Relaxed structures from a DFT study of an O vacancy near the interface of amorphous La2O3 on amorphous HfO2

They can include metastable forms and reference structures, such as a clean host or a free molecule. Learned potentials proposed many of the starting structures, and made any amorphous part.

A periodic cell (Hf40La36O133, charge -1, net moment 1 μB), relaxed in HSE06:
209
Lattice="11 0 0 0 11 0 0 0 24.8596" pbc="T T T"
La 2.019 9.193 0.109
La 1.297 4.681 0.247
O 4.267 6.197 0.298
O 8.286 2.158 0.379
Hf 9.757 7.152 0.372
O 0.661 7.369 0.89
La 7.591 10.513 0.868
O 0.75 10.868 0.872
La 4.401 1.923 1.089
La 7.624 4.379 1.381
O 8.934 8.567 1.447
O 0.33 3.062 1.487
O 5.967 8.495 1.568
O 9.483 5.725 1.785
O 2.906 8.622 2.081
O 6.051 0.559 2.269
O 3.753 3.758 2.385
La 4.037 5.951 2.819
La 0.828 0.786 2.976
O 6.382 5.687 3.032
O 3.306 0.795 3.205
La 4.625 9.755 3.219
La 0.838 7.959 3.342
La 7.756 7.661 3.358
O 9.579 0.22 3.466
O 8.197 3.497 3.503
La 10.653 4.267 3.645
O 1.626 5.881 3.772
La 7.637 1.279 3.963
O 1.042 2.59 4.52
La 3.521 2.746 4.548
O 9.766 7.864 4.464
O 6.631 9.314 4.494
O 1.114 10.003 4.473
O 4.307 4.951 5.015
O 3.882 8.248 5.035
La 6.628 4.539 5.163
O 5.846 2.287 5.257
La 9.899 10.069 5.661
O 10.088 4.365 5.834
O 7.357 6.63 5.801
O 8.456 0.868 6.152
La 2.684 10.428 6.204
La 2.638 6.378 6.328
O 0.708 7.607 6.532
La 5.733 8.24 6.506
La 9.633 6.543 6.606
O 2.88 1.927 6.736
La 0.556 2.63 6.88
O 5.096 10.452 7.113
O 0.606 10.841 7.152
La 6.588 1.226 7.381
O 1.699 4.525 7.644
O 9.14 8.803 7.65
O 3.052 8.719 7.845
O 4.315 5.813 7.915
O 6.451 3.453 8.102
La 3.927 3.486 8.294
La 0.658 8.853 8.522
O 9.62 5.927 8.893
O 5.927 8.148 9.086
O 0.498 2.359 9.302
La 4.355 9.963 9.353
O 7.444 0.262 9.504
O 4.431 1.343 9.599
La 7.722 4.8 9.594
La 8.06 8.987 9.658
La 0.568 4.904 9.885
La 3.956 6.642 9.969
O 1.689 7.089 10.012
O 2.096 10.315 10.023
La 9.707 1.018 10.204
O 2.879 4.045 10.368
O 10.247 9.648 10.364
O 9.156 3.386 10.572
La 2.131 1.426 10.702
O 5.883 4.085 11.154
La 6.101 1.79 11.295
O 3.918 8.585 11.554
O 7.841 5.939 11.76
La 1.312 8.845 11.754
O 8.331 1.197 12.131
O 0.073 1.352 12.21
O 4.417 5.908 12.323
O 7.65 9.546 12.324
O 3.824 1.681 12.383
O 0.906 4.669 12.4
O 10.769 7.139 12.373
La 3.131 3.953 12.748
Hf 6.356 5.15 12.835
La 9.602 3.244 12.889
La 8.652 7.68 13.112
O 2.016 10.72 13.219
Hf 4.228 7.71 13.319
O 7.197 3.323 13.372
O 2.224 7.471 13.549
O 6.007 0.778 13.591
Hf 8.026 10.986 13.623
O 6.22 7.195 13.677
Hf 0.718 6.173 13.804
Hf 3.843 0.385 14.002
Hf 0.387 0.576 14.128
O 9.846 9.887 14.125
O 4.385 9.448 14.413
O 9.562 1.514 14.546
O 5.192 4.372 14.469
O 1.312 2.274 14.613
O 10.571 4.577 14.718
O 2.367 5.022 14.864
O 7.889 5.849 14.85
Hf 6.272 2.462 14.964
O 10.305 7.249 15.034
O 4.186 1.986 15.089
O 7.641 8.957 15.444
O 4.436 7.059 15.466
O 7.472 0.768 15.666
Hf 6.534 7.12 15.751
O 2.701 10.872 15.906
Hf 1.107 3.704 15.957
O 8.043 3.307 16.077
Hf 4.101 4.889 16.113
Hf 9.708 8.941 16.075
O 10.972 0.012 16.188
Hf 9.392 5.476 16.163
Hf 3.928 9.108 16.41
O 5.104 0.013 16.489
Hf 9.264 1.449 16.683
O 5.437 3.03 16.874
O 2.889 3.427 16.858
O 0.397 5.652 16.889
Hf 6.816 10.251 17.034
O 8.701 7.21 17.068
Hf 3.762 1.526 17.184
O 10.678 2.901 17.161
O 5.908 5.574 17.185
O 2.216 8.38 17.195
O 5.736 8.454 17.198
O 8.811 10.438 17.43
O 3.329 6.032 17.628
Hf 1.434 10.351 17.564
O 10.836 8.954 17.747
Hf 7.096 3.668 17.87
O 1.843 1.377 18.047
O 8.742 4.898 18.051
O 7.884 1.822 18.211
Hf 1.421 6.575 18.318
O 3.476 10.323 18.262
O 1.414 4.509 19.017
Hf 4.812 6.248 18.969
O 6.248 10.297 18.983
O 10.102 1.055 19.091
O 4.618 1.679 19.144
Hf 0.573 2.634 19.179
Hf 8.87 6.512 19.231
O 8.472 8.502 19.246
Hf 9.838 10.014 19.336
O 6.821 6.527 19.578
O 0.91 10.314 19.581
O 10.847 6.943 19.652
O 4.45 4.551 19.843
O 7.031 3.423 19.867
Hf 4.471 10.786 19.944
O 2.711 6.624 20.081
O 4.754 7.952 20.051
Hf 6.666 8.601 20.153
O 9.953 3.283 20.338
Hf 8.436 1.867 20.359
O 1.738 2.606 20.839
Hf 5.267 2.845 20.818
O 8.511 10.771 20.809
Hf 2.437 4.668 20.855
O 3.144 9.653 21.144
O 10.338 9.1 21.25
O 9.071 5.845 21.331
O 5.739 9.945 21.397
O 0.638 5.202 21.518
Hf 1.222 9.941 21.487
O 6.717 1.664 21.635
O 4.133 1.05 21.664
Hf 3.598 7.634 21.843
O 7.58 7.933 21.786
Hf 10.813 7.017 21.946
O 3.741 3.505 22.046
Hf 10.08 4.072 22.306
O 6.145 4.173 22.322
O 9.059 2.25 22.431
O 1.534 8.122 22.433
Hf 8.572 9.544 22.54
O 2.99 5.826 22.586
Hf 7.311 5.957 22.601
O 5.354 6.71 22.61
O 1.097 0.438 22.696
Hf 2.507 2.005 22.823
Hf 5.007 10.68 23.124
O 0.642 3.128 23.36
O 9.738 8.097 23.397
Hf 7.243 2.559 23.508
O 8.386 4.438 23.561
Hf 4.595 4.81 23.646
O 4.1 8.802 23.621
O 10.644 5.757 23.688
O 6.68 9.413 23.833
O 9.069 10.753 23.949
O 3.386 0.542 24.136
O 6.073 0.954 24.197
O 3.088 3.331 24.385
La 10.48 1.448 24.582
Hf 5.668 7.678 24.642
O 5.837 3.54 24.831

A periodic cell (Hf40La36O133, charge -2), relaxed in HSE06:
209
Lattice="11 0 0 0 11 0 0 0 24.8596" pbc="T T T"
La 2.029 9.166 0.101
La 1.321 4.705 0.209
O 4.17 6.205 0.298
O 8.284 2.149 0.388
Hf 9.742 7.185 0.363
O 0.688 7.326 0.863
La 7.58 10.513 0.854
O 0.77 10.867 0.874
La 4.398 1.919 1.076
La 7.601 4.46 1.278
O 0.327 3.094 1.482
O 8.996 8.616 1.474
O 5.988 8.482 1.566
O 9.47 5.797 1.835
O 2.893 8.621 2.096
O 6.043 0.553 2.278
O 3.735 3.748 2.39
La 3.994 5.961 2.787
La 0.841 0.778 2.978
O 6.35 5.72 2.99
La 4.638 9.741 3.212
O 3.3 0.758 3.301
La 7.765 7.665 3.328
La 0.786 7.952 3.292
O 9.587 0.258 3.469
O 8.175 3.529 3.458
La 10.623 4.264 3.604
O 1.603 5.902 3.773
La 7.642 1.32 3.932
O 1.037 2.595 4.514
O 9.75 7.879 4.482
O 6.642 9.307 4.499
O 1.08 9.98 4.464
La 3.514 2.757 4.551
O 4.289 4.975 4.997
O 3.891 8.264 5.05
La 6.618 4.569 5.071
O 5.857 2.319 5.268
La 9.882 10.075 5.645
O 10.065 4.356 5.814
O 7.35 6.622 5.791
O 8.459 0.892 6.138
La 2.677 10.431 6.168
La 2.634 6.385 6.318
La 5.747 8.247 6.491
La 9.625 6.531 6.598
O 0.696 7.583 6.558
O 2.871 1.928 6.733
La 0.54 2.635 6.861
O 5.094 10.456 7.111
O 0.6 10.837 7.136
La 6.593 1.224 7.366
O 1.677 4.524 7.64
O 9.118 8.804 7.645
O 3.033 8.727 7.833
O 4.301 5.793 7.923
O 6.424 3.385 8.235
La 3.913 3.471 8.299
La 0.65 8.86 8.511
O 9.61 5.916 8.889
O 5.917 8.141 9.087
O 0.498 2.35 9.301
La 4.338 9.956 9.336
O 7.443 0.257 9.501
O 4.396 1.324 9.619
La 7.716 4.797 9.615
La 8.051 8.984 9.653
La 0.56 4.897 9.877
La 3.952 6.633 9.972
O 1.687 7.089 10.015
O 2.083 10.31 10.027
La 9.702 1.019 10.207
O 2.879 4.053 10.368
O 10.237 9.648 10.363
O 9.178 3.401 10.583
La 2.123 1.417 10.715
O 5.881 4.081 11.192
La 6.091 1.791 11.279
O 3.913 8.583 11.554
O 7.835 5.953 11.758
La 1.31 8.838 11.751
O 8.323 1.204 12.13
O 0.066 1.342 12.215
O 4.423 5.913 12.331
O 7.651 9.553 12.328
O 3.822 1.688 12.39
O 0.909 4.667 12.403
O 10.768 7.134 12.374
La 3.139 3.958 12.749
La 9.613 3.239 12.899
Hf 6.367 5.156 12.859
La 8.654 7.688 13.111
O 2.018 10.725 13.214
Hf 4.228 7.713 13.322
O 7.215 3.33 13.393
O 6.008 0.784 13.592
O 2.223 7.47 13.551
Hf 8.025 10.994 13.627
O 6.223 7.205 13.682
Hf 0.718 6.169 13.807
Hf 3.844 0.39 14.008
Hf 0.389 0.57 14.138
O 9.849 9.885 14.128
O 4.385 9.453 14.411
O 5.191 4.371 14.47
O 9.563 1.508 14.551
O 1.307 2.276 14.614
O 10.57 4.575 14.721
O 7.887 5.843 14.835
O 2.367 5.022 14.866
Hf 6.276 2.464 14.971
O 10.305 7.246 15.031
O 4.189 1.991 15.094
O 7.639 8.971 15.434
O 4.439 7.062 15.466
O 7.473 0.78 15.671
Hf 6.544 7.125 15.757
O 2.699 10.871 15.901
Hf 1.109 3.705 15.963
O 8.053 3.324 16.09
Hf 4.105 4.89 16.116
Hf 9.701 8.931 16.077
O 10.976 0.016 16.192
Hf 9.382 5.465 16.167
Hf 3.929 9.112 16.41
O 5.106 0.018 16.486
Hf 9.269 1.449 16.699
O 5.442 3.032 16.878
O 2.892 3.427 16.86
O 0.39 5.648 16.887
O 8.671 7.204 17.042
Hf 6.816 10.256 17.04
Hf 3.768 1.526 17.198
O 10.68 2.904 17.162
O 5.908 5.575 17.181
O 2.222 8.383 17.198
O 5.739 8.463 17.189
O 8.812 10.433 17.423
O 3.328 6.029 17.622
Hf 1.435 10.35 17.567
O 10.836 8.948 17.742
Hf 7.095 3.67 17.885
O 1.846 1.379 18.043
O 8.744 4.902 18.065
O 7.875 1.817 18.209
Hf 1.42 6.56 18.326
O 3.481 10.335 18.26
O 1.417 4.506 19.017
Hf 4.804 6.25 18.973
O 6.261 10.291 18.987
O 10.1 1.051 19.068
O 4.626 1.679 19.147
Hf 0.581 2.633 19.187
O 8.473 8.491 19.232
Hf 8.863 6.497 19.268
Hf 9.838 10.006 19.335
O 6.812 6.527 19.565
O 10.848 6.93 19.649
O 0.911 10.319 19.577
O 4.46 4.545 19.844
O 7.044 3.42 19.877
O 4.751 7.971 20.025
Hf 4.482 10.784 19.95
O 2.727 6.615 20.069
Hf 6.674 8.587 20.165
O 9.962 3.273 20.336
Hf 8.439 1.858 20.367
O 1.749 2.603 20.838
Hf 5.278 2.851 20.845
O 8.526 10.764 20.814
Hf 2.454 4.665 20.868
O 3.148 9.66 21.141
O 10.348 9.086 21.224
O 9.079 5.822 21.336
O 5.742 9.93 21.397
O 0.652 5.201 21.526
Hf 1.225 9.937 21.485
O 6.724 1.643 21.631
O 4.146 1.044 21.669
Hf 3.617 7.636 21.846
O 7.636 7.917 21.771
Hf 10.822 7.017 21.951
O 3.749 3.503 22.059
Hf 10.076 4.073 22.307
O 6.171 4.151 22.336
O 9.057 2.249 22.422
O 1.547 8.114 22.417
O 3.011 5.827 22.572
O 5.375 6.742 22.565
Hf 8.588 9.535 22.558
O 1.096 0.433 22.693
Hf 7.32 5.963 22.681
Hf 2.519 1.997 22.831
Hf 5.013 10.65 23.13
O 0.634 3.13 23.351
O 9.848 8.181 23.421
Hf 7.243 2.534 23.513
O 8.401 4.405 23.605
O 4.105 8.789 23.624
Hf 4.643 4.843 23.68
O 10.621 5.771 23.675
O 6.693 9.413 23.811
O 9.054 10.787 23.944
O 3.39 0.521 24.137
O 6.073 0.932 24.204
O 3.07 3.295 24.396
La 10.485 1.459 24.595
Hf 5.714 7.612 24.64
O 5.814 3.478 24.844

A periodic cell (Hf40La36O133, charge -2), relaxed in HSE06:
209
Lattice="11 0 0 0 11 0 0 0 24.8596" pbc="T T T"
La 1.747 9.119 0.038
La 1.295 4.712 0.297
O 4.12 6.085 0.298
Hf 9.684 7.192 0.278
O 8.249 2.152 0.373
La 7.578 10.649 0.835
O 0.591 10.898 0.846
O 0.629 7.211 0.994
La 4.362 1.936 1.082
O 8.75 8.593 1.315
La 7.648 4.331 1.428
O 0.282 3.087 1.49
O 9.359 5.818 1.775
O 5.634 8.06 1.852
O 2.709 8.782 2.074
O 5.977 0.532 2.252
O 3.746 3.746 2.397
La 4.123 5.941 2.851
La 0.802 0.74 2.958
O 6.418 5.556 3.118
O 3.255 0.821 3.205
La 4.526 9.726 3.204
La 7.724 7.612 3.299
La 0.855 7.899 3.368
O 9.543 0.183 3.49
O 8.232 3.404 3.538
La 10.63 4.232 3.668
O 1.643 5.829 3.866
La 7.582 1.205 3.991
O 9.733 7.852 4.447
O 0.995 2.558 4.528
La 3.484 2.751 4.544
O 6.604 9.3 4.473
O 1.083 9.999 4.502
O 3.845 8.206 5.007
O 4.326 4.92 5.062
La 6.651 4.479 5.235
O 5.811 2.242 5.273
La 9.883 10.039 5.647
O 7.336 6.613 5.828
O 10.052 4.345 5.856
O 8.419 0.83 6.171
La 2.647 10.446 6.211
La 2.62 6.359 6.314
O 0.687 7.599 6.532
La 5.729 8.243 6.46
La 9.612 6.54 6.6
O 2.847 1.913 6.747
La 0.529 2.611 6.893
O 5.085 10.445 7.109
O 0.577 10.842 7.175
La 6.567 1.215 7.404
O 1.685 4.508 7.646
O 9.124 8.782 7.662
O 3.023 8.74 7.836
O 4.29 5.802 7.928
O 6.462 3.479 8.047
La 3.918 3.486 8.276
La 0.643 8.839 8.524
O 9.633 5.913 8.896
O 5.913 8.145 9.083
O 0.5 2.356 9.32
La 4.343 9.959 9.339
O 7.445 0.256 9.521
O 4.456 1.342 9.587
La 7.732 4.788 9.585
La 8.044 8.973 9.661
La 0.586 4.909 9.882
La 3.974 6.64 9.972
O 1.703 7.088 10.011
O 2.086 10.323 10.028
La 9.719 0.993 10.214
O 2.898 4.043 10.359
O 10.239 9.621 10.374
O 9.133 3.357 10.571
La 2.142 1.432 10.709
O 5.904 4.078 11.158
La 6.128 1.779 11.305
O 3.929 8.592 11.557
O 7.849 5.959 11.734
La 1.331 8.847 11.759
O 8.35 1.181 12.145
O 0.089 1.339 12.206
O 4.445 5.914 12.322
O 7.658 9.544 12.335
O 3.848 1.679 12.379
O 0.94 4.666 12.393
O 10.797 7.129 12.365
La 3.165 3.955 12.748
Hf 6.386 5.157 12.835
La 9.626 3.224 12.89
La 8.679 7.682 13.097
O 2.036 10.723 13.219
Hf 4.255 7.716 13.324
O 7.228 3.325 13.371
O 6.029 0.784 13.599
O 2.248 7.474 13.551
Hf 8.044 10.975 13.646
O 6.249 7.201 13.671
Hf 0.743 6.168 13.801
Hf 3.861 0.393 14.005
Hf 0.407 0.574 14.139
O 9.872 9.881 14.116
O 4.407 9.46 14.41
O 5.222 4.376 14.46
O 9.585 1.506 14.553
O 1.335 2.279 14.596
O 10.584 4.576 14.694
O 2.404 5.021 14.847
O 7.913 5.85 14.832
Hf 6.302 2.469 14.967
O 10.321 7.25 15.018
O 4.212 1.994 15.089
O 7.653 8.986 15.429
O 4.475 7.08 15.462
O 7.494 0.774 15.679
Hf 6.574 7.138 15.752
Hf 1.137 3.716 15.942
O 2.721 10.878 15.904
O 8.065 3.31 16.082
Hf 4.141 4.889 16.119
Hf 9.726 8.939 16.067
O 10.996 0.007 16.182
Hf 9.416 5.477 16.152
Hf 3.955 9.125 16.41
O 5.124 0.026 16.494
Hf 9.287 1.456 16.721
O 2.913 3.431 16.848
O 0.437 5.659 16.83
O 5.453 3.057 16.866
O 8.695 7.221 17.037
O 10.691 2.936 17.129
Hf 6.83 10.269 17.058
Hf 3.782 1.534 17.191
O 5.951 5.592 17.185
O 2.253 8.396 17.198
O 5.76 8.475 17.207
O 8.827 10.413 17.424
O 3.373 6.043 17.6
Hf 1.452 10.358 17.569
O 10.868 8.943 17.725
Hf 7.111 3.687 17.874
O 1.859 1.388 18.027
O 8.762 4.911 18.04
O 7.859 1.81 18.21
Hf 1.441 6.583 18.289
O 3.495 10.356 18.274
O 10.121 1.065 18.931
O 1.433 4.505 18.971
Hf 4.836 6.29 18.973
O 6.27 10.338 19.019
O 4.631 1.715 19.141
Hf 0.585 2.64 19.147
Hf 8.889 6.518 19.236
O 8.485 8.508 19.27
Hf 9.838 10.028 19.31
O 6.837 6.588 19.616
O 10.867 6.886 19.565
O 0.898 10.333 19.59
O 4.492 4.574 19.822
O 7.058 3.458 19.861
O 2.767 6.617 20.01
Hf 4.479 10.829 19.982
O 4.8 7.978 20.097
Hf 6.697 8.675 20.209
O 9.971 3.239 20.325
Hf 8.439 1.838 20.361
O 1.745 2.612 20.804
Hf 5.294 2.881 20.808
Hf 2.452 4.68 20.804
O 8.642 10.78 20.808
O 3.15 9.688 21.124
O 10.377 8.959 21.188
O 9.07 5.862 21.298
O 0.651 5.176 21.492
Hf 1.237 9.892 21.474
O 5.697 9.978 21.468
O 6.733 1.685 21.586
O 4.114 1.085 21.662
Hf 3.636 7.646 21.849
O 7.525 8.096 21.9
O 3.735 3.511 22.014
Hf 10.843 6.974 22.036
Hf 10.079 4.071 22.283
O 1.616 8.03 22.262
O 9.039 2.284 22.42
O 6.156 4.187 22.371
O 3.044 5.816 22.515
O 1.064 0.427 22.645
Hf 8.952 9.324 22.646
Hf 7.447 6.15 22.692
Hf 2.477 2.001 22.784
O 5.406 6.696 22.768
Hf 4.916 10.656 23.198
O 0.623 3.127 23.346
Hf 7.219 2.596 23.474
O 8.423 4.477 23.563
Hf 4.542 4.749 23.612
O 3.905 8.747 23.619
O 10.698 5.778 23.698
O 10.565 8.611 23.708
O 8.846 10.841 23.81
O 3.303 0.571 24.136
O 5.991 1.052 24.138
O 6.258 9.453 24.245
O 3.08 3.342 24.348
La 10.432 1.452 24.521
O 5.832 3.618 24.847
Hf 5.442 7.667 24.781
